DFT results

Ta2Co3Be in P63/mmc by r²SCAN → signed spin polarisation of the current (majority +, minority −) 0.00 %, minimum directional plasma frequency 2.46 eV, max. eigenvalue of the ω_p tensor 2.82 eV, ρλ product 15.1 10⁻¹⁶ Ω m², ρ_0λ along the optimal transport axis 13.0 10⁻¹⁶ Ω m², (ρλ)_max (worst axis) 16.4 10⁻¹⁶ Ω m²
ThRu2Si2 in I4/mmm by r²SCAN → signed spin polarisation of the current (majority +, minority −) 0.00 %, minimum directional plasma frequency 3.59 eV, max. eigenvalue of the ω_p tensor 5.93 eV, ρλ product 14.3 10⁻¹⁶ Ω m², ρ_0λ along the optimal transport axis 9.0 10⁻¹⁶ Ω m², (ρλ)_max (worst axis) 20.2 10⁻¹⁶ Ω m²
C15 yttrium dialuminide by r²SCAN → signed spin polarisation of the current (majority +, minority −) 0.00 %, minimum directional plasma frequency 3.70 eV, max. eigenvalue of the ω_p tensor 3.70 eV, ρλ product 17.5 10⁻¹⁶ Ω m², ρ_0λ along the optimal transport axis 17.5 10⁻¹⁶ Ω m², (ρλ)_max (worst axis) 17.5 10⁻¹⁶ Ω m²